| crystal | space group | case | method | work function φ [eV] |
|---|---|---|---|---|
| CoIr4 | I4/m | (100) surface, ending in Ir over Ir, Ir and Ir | r²SCAN | 5.25 |
| GePtSc | Pnma | (100) surface plane, terminated by a half layer of Sc, with PtGe beneath | r²SCAN | 2.82 |
| Hf3NbO | Pm-3m | (110) surface plane, HfNbO-terminated, with 2 Hf beneath | r²SCAN | 3.13 |
| P3RhSi3 | P2_1 | (100) surface plane, Si2P-terminated, with P beneath | r²SCAN | 5.15 |
| S5Sc6Si | C2/m | (131) surface plane, S5Sc6Si-terminated, with S5Sc6Si beneath | r²SCAN | 2.98 |
| O3RhSc | P2_1/c | (010) surface plane, terminated by a half layer of O, with O and 2 Rh beneath | r²SCAN | 5.03 |
| InNZr3 | Cmcm | (010) surface plane, terminated by a half layer of In, with 2 Zr beneath | r²SCAN | 4.75 |
| LaMgZn2 | Fm-3m | (110) surface, ending in LaMgZn2 over LaMgZn2 | r²SCAN | 3.58 |
| Cr3N2 | R-3c | (0001) surface plane, N-terminated, with 3 Cr beneath | r²SCAN | 5.04 |
| Fe3NiAl4 | P4/mmm | (001) surface, ending in Fe over Al, Fe, Al and Ni | r²SCAN | 4.43 |
| NbO33Ta12 | C2 | (001) surface plane, O-terminated, with Nb beneath | r²SCAN | 5.32 |
| Ga2Mg3PdY3 | P-62m | (11-20) surface plane, Mg-terminated, with 2 Y beneath | r²SCAN | 2.99 |